First-principles data

Mn2NTe in P4/nmm, double counting: fixed, bands: r2scan, kelvin: 600, wavelength: 5000
functional: r2SCAN+DMFT at 600 K with no U on the anions and a fixed double counting, paramagnetic, from the conductivity under 0.5 eV
ħω_p (DMFT, σ(ω) integrated from 0 to 0.5 eV): 2.49 eV

C15 Fe2Y, double counting: fixed, bands: r2scan, kelvin: 600, wavelength: 5000
functional: r2SCAN+DMFT at 600 K with a fixed double counting, paramagnetic, from the conductivity under 0.5 eV
ħω_p (DMFT, σ(ω) integrated from 0 to 0.5 eV): 4.19 eV

Li8N8TaTi3 in P-3m1, double counting: following, bands: r2scan, kelvin: 600, wavelength: 5000
functional: r2SCAN+DMFT at 600 K with no U on the anions, paramagnetic, from the conductivity under 0.5 eV
ħω_p (DMFT, σ(ω) integrated from 0 to 0.5 eV): 2.48 eV

L10 MnPd in P4/mmm, double counting: fixed, bands: r2scan, kelvin: 600, wavelength: 5000
functional: r2SCAN+DMFT at 600 K with a fixed double counting, paramagnetic, from the conductivity under 0.5 eV
ħω_p (DMFT, σ(ω) integrated from 0 to 0.5 eV): 3.94 eV

Hf3N12Sc8Ta in P63/mmc
functional: r2SCAN+DMFT at 600 K with no U on the anions, paramagnetic, from the conductivity under 0.5 eV
ħω_p (DMFT, σ(ω) integrated from 0 to 0.5 eV): 4.31 eV

La6Co2Ga in Immm, double counting: fixed, kelvin: 600, wavelength: 555
functional: r2SCAN+DMFT at 600 K with a fixed double counting, paramagnetic, from the conductivity under 0.5 eV
ħω_p (DMFT, σ(ω) integrated from 0 to 0.5 eV): 3.56 eV

Co9DyFe2 in P4/mbm
functional: r2SCAN+DMFT at 600 K with a fixed double counting, paramagnetic, from the conductivity under 0.5 eV
ħω_p (DMFT, σ(ω) integrated from 0 to 0.5 eV): 5.05 eV

N4NbSi2 in R3m, double counting: following, bands: r2scan, kelvin: 600, wavelength: 633
functional: r2SCAN+DMFT at 600 K with no U on the anions, paramagnetic, from the conductivity under 0.5 eV
ħω_p (DMFT, σ(ω) integrated from 0 to 0.5 eV): 2.00 eV